Q: What does r²SCAN+rVV10 give for one adsorbed O atom on an Pt(111) substrate (remark: not checked against measurements; the program warned about an electronic state)?
A: The adsorption energy from the free atom (negative if bound) is -4.205 eV.

Task: estimate the DD-PBE0 on HSE06 geometries result for P on Si's site next to interstitial H in 4H-SiC [P63mc] (4H polytype, charge +1, spin 1/2, on the hexagonal site of Si, about C3v symmetry, nucleus: Si with 4 C at 1.87 to 1.92 Å, 3.15 Å from the atom with the most spin, mean of 6 alike) (remark: this charge is never the stable one; the isotropic part lacks core polarization).
Answer: isotropic ²⁹Si hyperfine coupling a -7.72 MHz and axial ²⁹Si hyperfine coupling b (A∥ = a + 2b) -1.46 MHz

Q: What does PBEsol ΔSCF on HSE06 geometries give for an O atom (bonded to 2 Si at 1.62 to 1.72 Å with an angle of 151°; 1.7 Å from the defect's centre; 0.2 Å into the amorphous SiO2 from the Si/SiO2 interface at the channel's upper face) at a Si dangling bond (backed by two Si and one O) (charge -1; at the Si/SiO2 interface at the channel's upper face) in a stack of HfO2 on Si(001) with a nitrided SiO2 interfacial layer (remark: atoms' shifts narrowly missed their lab check; one small model of the interface)?
A: The core-level O 1s binding-energy shift (relative to the mean line inside the amorphous SiO2 on the channel's upper face without the defect) is -1.71 eV, the initial-state part of the O 1s shift (relative to the mean line inside the amorphous SiO2 on the channel's upper face without the defect) is -0.61 eV and the final-state (screening) part of the O 1s shift (relative to the mean line inside the amorphous SiO2 on the channel's upper face without the defect) is -1.10 eV.

Task: estimate the LAK + Landauer transport result for the fcc Cu(111) / 4 atomic planes of fcc Rh(111) / fcc Cu(111) junction (lowest layer first, largest strain 3.9%, close-packed atomic rows parallel, two aligned leads) (remark: the same calculation in r2SCAN missed its lab check on sharp joins of pure metals; an idealized interface).
Answer: specific resistance 0.257 fΩ m², mean electron reflection probability 22.2 % and Landauer conductance per area 0.8627 ×10¹⁵ S/m²

Q: What does r²SCAN+rVV10 give for the reaction Si-O + HCl → Si-Cl + H-O of one molecule with one Si-O bond in organosilicate glass (SiCOH) with CH2 as a quarter of its bridges (modelled as Si32C16O48H32) (at one 1.62 Å bond picked as typical, with the attacked Si bonded to 3 O and 1 C, and the leaving O to 2 Si at an angle of 142° to the bond, before the molecule comes) (remark: the glass is a bond-switching model)?
A: The Bader charge of the attacked Si is 3.17 e and the Bader charge of the leaving O is -1.64 e.

Q: What does LDA give for RP-phase Ca3Zr2O7 ((001) film at 0% biaxial strain, space group Cmc21, the ideal Ruddlesden-Popper cell's axes a ≤ b, single domain at 0 K and fixed strain) (remark: not checked against measurements)?
A: The mean static permittivity is 25.3, the static permittivity normal to the film is 23.5, the static permittivity along a is 26.2, the static permittivity along b is 26.2 and the static permittivity along c is 23.5.

Task: estimate the HSE06 (relaxed in HSE06) result for substitutional Cl at the O site in a-InGaZnO with In:Ga:Zn = 1:1:2 (EF = E_CBM, μ referenced to ½Cl2 and ½O2) (remark: a learned potential made the glass; not checked against measurements).
Answer: standard deviation over sites of the formation energy (charge +1) 0.42 eV

Q: What does ωB97M-V/SMD//B3LYP-D4 with 12 explicit outer waters give for [Sb(OH)2(H2O)2]⁺ dissolved in water (sawhorse structure, 2S + 1 = 1)?
A: The mean total intrinsic atomic orbital charge on the outer waters is 0.28 e.

Q: What does PBEsol on rescaled r²SCAN geometries give for a self-supporting film (orientation (110), thickness 0.7 nm) of Ta [Im-3m, no. 229] (3 atomic planes, ordered array of 6.5 Cl adatoms per nm² on the upper surface, at 300 K, current flow in the [1-1-1] direction) (remark: not checked against measurements)?
A: The ballistic conductance per width (Fermi level shifted by -0.2 eV) is 9.35 G₀/nm, the ballistic conductance per width (Fermi level shifted by -0.1 eV) is 9.15 G₀/nm, the ballistic conductance per width (Fermi level shifted by +0.1 eV) is 9.04 G₀/nm and the ballistic conductance per width (Fermi level shifted by +0.2 eV) is 9.40 G₀/nm.

Task: estimate the transition-state theory on rev-vdW-DF2//r²SCAN+rVV10 result for the reaction Si-H* + Hf(NEtMe)4 → Si-Hf(NEtMe)3* + HNEtMe (ligand exchange on a hydrogen-ended surface) on Si0.5Ge0.5(100)-(2×1), with one H on each dimer atom (1.22 nm² cell) (remark: not checked against measurements; a lower path may exist; one random arrangement of the alloy; the products lie above the transition state).
Answer: log10 of the rate constant of crossing the barrier in s⁻¹ (from the adsorbed state, 100 °C) 5.4, log10 of the rate constant of crossing the barrier in s⁻¹ (from the adsorbed state, 200 °C) 6.9, log10 of the rate constant of crossing the barrier in s⁻¹ (from the adsorbed state, 300 °C) 7.9 and log10 of the rate constant of crossing the barrier in s⁻¹ (from the adsorbed state, 400 °C) 8.7

Task: estimate the r²SCAN with HSE06 band edges result for interstitial Zn in Si2CN4 [Aea2] (remark: a lower state may be missing; such peaks were too low in GaN).
Answer: emission peak if radiative (electron capture at charge +2) 1.63 eV

Q: What does ωB97M-V//ωB97X-D3(BJ) give for the gas-phase dissociative electron attachment e⁻ + WMe4 → WMe3 + CH3⁻ (remark: not checked against measurements)?
A: The thermochemical threshold energy at 0 K is 2.95 eV.

Q: What does HSE06 on r²SCAN geometries give for an O atom (bonded to 1 Ga and 2 Zn at 1.82 to 1.93 Å) in amorphous InGaZnO4 (cooled at 270 K/ps) (defect-free, quenched sample 1) (remark: such values missed their lab check; a learned potential made the glass)?
A: The quadrupole coupling C_Q of ¹⁷O is 4.21 MHz.

Q: What does PBEsol on r²SCAN geometries give for vacancy-mediated Co diffusion in Rh [Fm-3m, no. 225] (on the Rh sublattice, in a pair with one Rh vacancy) (remark: the same calculation in r2SCAN missed its lab check on differences between solutes)?
A: The activation energy of diffusion with equilibrium vacancies is 3.92 eV and the activation energy of diffusion at a fixed vacancy concentration is 1.75 eV.

Task: estimate the B2GP-PLYP-D3(BJ)//ωB97X-D3(BJ) result for the gas-phase dissociative electron attachment e⁻ + WHF2 → WHF⁻ + F (remark: not checked against measurements; a ground state's spin is unsure).
Answer: thermochemical threshold energy at 0 K 4.78 eV

Q: What does r²SCAN-D4//ωB97X-D3(BJ) give for the gas-phase dissociative ionization e⁻ + SiMe3(SH) → SiMe2(SH) + CH3⁺ + 2 e⁻ (remark: not checked against measurements)?
A: The thermochemical threshold energy at 0 K is 13.69 eV.